gas-phase dissociation Mn(MeCp)(CO)2⁻ → Mn(MeCp)(CO)⁻ + CO
functional: ωB97M-V//ωB97X-D3(BJ)
remark: not checked against measurements; spin-contaminated
dissociation energy at 0 K: 1.66 eV

gas-phase dissociation 1-C6H12⁺ → CH3CH2CHCH2CHCH2⁺ + H, parent molecule: 1-hexene
functional: ωB97M-V//ωB97X-D3(BJ)
remark: not checked against measurements
dissociation energy at 0 K: 1.67 eV

gas-phase dissociation CuCl(PMe3)⁻ → CuCl⁻ + PMe3
functional: ωB97M-V//ωB97X-D3(BJ)
remark: not checked against measurements; the ion is at best metastable; a dipole-bound anion wouldn't show in this basis
dissociation energy at 0 K: 0.33 eV

fragmentation of gaseous GaBr₂I⁺ to GaBrI⁺ and a neutral Br atom
functional: ωB97M-V//ωB97X-D3(BJ)
remark: not checked against measurements
dissociation energy at 0 K: 1.16 eV

loss of I⁻ from gaseous SbCl₂I⁻ to give SbCl₂
functional: ωB97M-V//ωB97X-D3(BJ)
remark: not checked against measurements
dissociation energy at 0 K: 1.15 eV

the gas-phase dissociation GeCl3(NH2)⁺ → GeCl3⁺ + NH2
functional: ωB97M-V//ωB97X-D3(BJ)
remark: not checked against measurements
dissociation energy at 0 K: 2.10 eV

gas-phase dissociation InMeCl⁺ → InMe⁺ + Cl
functional: ωB97M-V//ωB97X-D3(BJ)
remark: not checked against measurements
dissociation energy at 0 K: 3.26 eV

the gas-phase dissociation Rh(OAc)3⁻ → Rh(OAc)2⁻ + OAc
functional: ωB97M-V//ωB97X-D3(BJ)
remark: not checked against measurements
dissociation energy at 0 K: 3.35 eV

gas-phase dissociation Co(iPr-amd)⁻ → Co⁻ + iPr-amd, iPr-amd: N,N'-diisopropylacetamidinato
functional: ωB97M-V//ωB97X-D3(BJ)
remark: not checked against measurements; a ground state's spin is unsure
dissociation energy at 0 K: 2.68 eV

gas-phase dissociation Pd(allyl)(OH)⁻ → Pd(allyl)⁻ (rearranged) + OH
functional: ωB97M-V//ωB97X-D3(BJ)
remark: not checked against measurements
dissociation energy at 0 K: 3.47 eV

gas-phase dissociation C3F8⁻ (much stretched) → i-C3F7⁻ + F, parent molecule: octafluoropropane
functional: ωB97M-V//ωB97X-D3(BJ)
remark: not checked against measurements; the ion is at best metastable
dissociation energy at 0 K: 2.29 eV

the gas-phase dissociation GaCl2(dmp)⁻ (rearranged) → GaCl(dmp)⁻ + Cl, dmp: 3-dimethylaminopropyl
functional: ωB97M-V//ωB97X-D3(BJ)
remark: not checked against measurements
dissociation energy at 0 K: 3.46 eV

gas-phase dissociation ZrCp2Me⁺ → ZrCp2⁺ + CH3
functional: ωB97M-V//ωB97X-D3(BJ)
remark: not checked against measurements
dissociation energy at 0 K: 2.44 eV

the gas-phase dissociation C5F12⁻ (much stretched) → n-C4F9 + CF3⁻, parent molecule: perfluoropentane
functional: ωB97M-V//ωB97X-D3(BJ)
remark: not checked against measurements
dissociation energy at 0 K: 2.27 eV

gas-phase fragmentation of the rearranged SbOBr₂⁺ cation to O⁺ and neutral SbBr₂
functional: ωB97M-V//ωB97X-D3(BJ)
remark: not checked against measurements
dissociation energy at 0 K: 7.92 eV

fragmentation of gaseous SnH₂Br⁺ to SnHBr⁺ and a neutral H atom
functional: ωB97M-V//ωB97X-D3(BJ)
remark: not checked against measurements
dissociation energy at 0 K: 2.83 eV